formula, case, method, remark, "mean ICOHP of the intact back bonds to F, O before the modification (lifted surface Ge bonded to 1 F of the added atoms) [eV]", "mean ICOHP of the intact back bonds to F, O after the modification (lifted surface Ge bonded to 1 F of the added atoms) [eV]"
"fluorinated rutile GeO2 (110) facet with 5.6 × 10¹⁴ terminal F/cm² and 5.6 × 10¹⁴ bridging F/cm², after replacement of 0.9 × 10¹⁴ O/cm² by 2 F each", 1.07 nm² cell, r²SCAN+rVV10, "a rebuilt layer, which a real surface needn't reach; from a provisional projection; sensitive to the slab's thickness", -5.74, -6.21